CaAgAsS4 (C2) | PBEsol (remark: doubtful: the cells may differ in a second way, such as a distortion that only some of them made, so their differences needn't come from the stated change) | E_rel (reference: I-4 ordering, 100% unlike pairs) -25.76 meV/atom
AgNaBeSiSe4 (I-4), I-4 atomic arrangement with 33% mixed pairs | PET-OMat-S (machine-learned potential) | E_rel (reference: I-4 ordering, 100% unlike pairs) 86.50 meV/atom
LiBGeS4 (C2) | r2SCANh (remark: doubtful: it includes the strain energy of another functional's geometry) | E_rel (reference: I-4 ordering, 100% unlike pairs) 153.1 meV/atom
GaInK2Te4 (C2) | r2SCAN (remark: doubtful: the cells may differ in a second way, such as a distortion that only some of them made, so their differences needn't come from the stated change) | E_rel (reference: I-4 ordering, 100% unlike pairs) -4.792 meV/atom